DFT results

[r²SCAN+rVV10] VTe₂ (P6̄m2): highest spin moment of any atom = 1.263 μ_B
[DFT-r2SCAN] stannite-type Cu₂ZnGeSe₄, biaxially strained by +2% in the (001) plane, cell otherwise fixed (remark: without LO-TO splitting): highest optical phonon frequency at Γ = 250 cm^-1
[DFT-HSE06] NiSn₂ (Fm3̄m): incompressibility = 95 GPa
[rVV10] TiSnTe₄ (P3m1), +1.5% (0001) biaxial strain (remark: without LO-TO splitting): highest optical phonon frequency at Γ = 208 cm^-1
[PBEsol+D3(BJ)] ordered Rb₀.₅K₁.₅ZnAsH (Pm), uniaxial strain ε = -2.4% along [001]: calculated smallest direct gap = 1.726 eV
[DFT-r2SCAN] AgTlSnClF₅ (P1): static dielectric constant κ = 7.9
[PET-MAD-S 1.6 (machine-learned potential)] Rb₃WO₃F₃ (R3): lowest zone-centre optic mode frequency (negative when imaginary) = 49.92 cm^-1
[DFT-HSE06] Cu₂ZnSnS₂Te₂ (Fmm2), at 4 GPa: volume per atom = 22.9 A^3/atom
[rev-vdW-DF2] Zr₃W₃Ge₂Si (P6̄2m): electronic density of states near the Fermi level (within about 0.2 eV) = 0.996 states/eV per atom
[DFT-HSE06] WRu₃Al₂ (P4/mmm): electronic density of states near the Fermi level (within about 0.4 eV) = 0.313 states/eV per atom
[DFT-r2SCAN] TiCo5 (Cmmm) (remark: doubtful): net magnetic moment μ = 1.15 Bohr magnetons per atom
[DFT-PBEsol] BeCd₂Zn₂Se₅ (Imm2) (remark: doubtful): average electronic part of the relative permittivity = 7.381, static refractive index n(0) averaged over directions = 2.717